LC-ωPBE-D3(BJ)/SMD//B3LYP-D4 gives the aqueous PO(OH)2-OPO(OH)2 + H3PO4 reaction (P–O cleavage, cluster model of phosphosilicate glass) (explicit solvation by 3 further H2O, 1 mol dm⁻³ etchant, by an associative mechanism) (remark: this method missed its lab check) a ΔG(separated reactants → reactant complex) at 25 °C of -30.6 kJ/mol, a ΔG at 25 °C from the separated reactants to the first transition state (P–O bond formation with hydrogen transfer) of 76.3 kJ/mol, a free energy ΔG of the reaction intermediate referenced to infinitely separated reactants (adduct, 25 °C) of 65.3 kJ/mol, a ΔG(TS2, P–O cleavage + H transfer) vs. separated reactants at 25 °C of 65.2 kJ/mol and a free energy of the product complex with respect to the isolated reactants at 25 °C of -19.6 kJ/mol.
r2SCAN+rVV10 with HSE06 band edges predicts that Rh on Pb's site in galena (PbS) (Fm-3m) (with the pure elements as reservoirs) (remark: not checked against measurements) has a formation energy (E_F = E_g/2) of 1.97 eV and a favoured charge state with the Fermi energy at the middle of the band gap of 1 e.